Calculated properties

Calculations on MnCu2Ga (P4/mmm) with r²SCAN (remark: not the ground state) yield a softest optical mode frequency at q = 0 (negative if unstable) of 146.9 cm⁻¹.
Calculations on Mn2CoGa (F-43m) (+1.2% isotropic strain within the (001) plane) with r²SCAN yield a softest optical mode frequency at q = 0 (negative if unstable) of 169.4 cm⁻¹.
Calculations on NbMoSi4 (C2/m) with GGA-PBEsol yield a softest optical mode frequency at q = 0 (negative if unstable) of 196.1 cm⁻¹, an electron-phonon mass enhancement parameter λ of 0.235 and an electron mean free path (EMFP) at room temperature of 11.34 nm.
With GGA-PBEsol, we obtain for Ga4As3Bi (P-43m) a softest optical mode frequency at q = 0 (negative if unstable) of 51.81 cm⁻¹.